First-principles data

## Cs2Te in Pnma
r2SCAN+rVV10 results
root-mean-square displacement of Cs along one axis at 298 K: 0.223 Å
root-mean-square displacement of Te along one axis at 298 K: 0.197 Å

## LiNb<sub>3</sub>O<sub>8</sub> in Cmcm, no. 63, n-type conduction
HSE06 + spin-orbit coupling results
maximum PF/τ at room temperature: 8.7 ×10¹⁰ W/(m K² s)
maximum PF/τ at 600 K: 20 ×10¹⁰ W/(m K² s)
maximum PF/τ at 900 K: 29 ×10¹⁰ W/(m K² s)

## spinel ZnAl<sub>2</sub>Se<sub>4</sub>, n-type conduction
r2SCAN + spin-orbit coupling results
Seebeck coefficient (1e+18 cm⁻³ doping, 300 K): -443 μV K⁻¹
Seebeck coefficient (1e+19 cm⁻³ doping, 300 K): -261 μV K⁻¹
Seebeck coefficient (1e+20 cm⁻³ doping, 300 K): -118 μV K⁻¹
Seebeck coefficient (1e+21 cm⁻³ doping, 300 K): -30 μV K⁻¹

## LaTiAsO2 in Cmcm, at 600 K
r2SCAN meta-GGA results
remark: metallic, and in good metals electrons carry most of the heat; the lattice part leaves out scattering by electrons, so may be too high
lattice contribution to the thermal conductivity along a within one grain of size 100 nm: 3.0 W/(m·K)
phonon thermal conductivity in the b direction inside one 100 nm grain: 2.5 W/(m·K)
phonon thermal conductivity in the c direction inside one 100 nm grain: 2.7 W/(m·K)